Simulation summary

compound  symmetry  case  method  remark  net magnetization [μB per atom]  measured
Mg2Ga2AlVS6Se2  Cm  -  MVS  -  0.14  -
Mn4GeS8  F-43m  (001) surface, 13.9 Å slab  LDA  -  1.12  -
intermetallic Mn2FePtNi4  P-1  -  HSE06  -  1.75  -
IrCoCuAl  F-43m  (110) surface, 4.1 Å film  r2SCAN  -  0.53  -
GdRuSi  P4/nmm  (100) surface, 4.2 Å film  v2-sregTM  -  2.42  -
triiron aluminide  Immm  -  HSE06  doubtful: it relaxed to a cell whose proportions differ from the given one's by over 8%  2.02  Fe3Al (Fm-3m): saturation moment per atom = 1.3 μB
vanadium manganese bromide V2MnBr6  C2/m  -  HSE06  not the ground state  1.22  -
intermetallic CoPd3  I4/mmm  (100) surface, 7.6 Å slab  r2SCAN  -  0.80  -
Mn2SeSO8  Amm2  -  MS2  -  0.83  -
intermetallic Co3Ni  Pmmn  -  PBEsol+SOC  -  1.36  -
ordered RhCoHgAl0.75Ga0.25  P-43m  -  SOGGA  -  0.05  -
cesium chromium vanadium chloride CsCrVCl6  P312  -  BEEF-vdW  -  0.67  -